{"compound": "AlBNP", "space_group": "Pmm2", "system": "(010)-plane biaxial strain: -2%", "method": "GGA-PBEsol", "remark": "doubtful", "energy difference ΔE with respect to the unstrained lattice [meV atom⁻¹]": 4.511}
{"compound": "Sc3GaN4", "space_group": "Cmmm", "method": "GGA-PBEsol", "V/N [Å3/atom]": 10.8}
{"compound": "Mn2CoZn", "space_group": "P4mm", "method": "r²SCAN", "V/N [Å3/atom]": 13.5}
{"compound": "Sc2InGaN4", "space_group": "Cmmm", "method": "DD-r²SCANH", "calculated VBM–CBM gap [eV]": 1.41}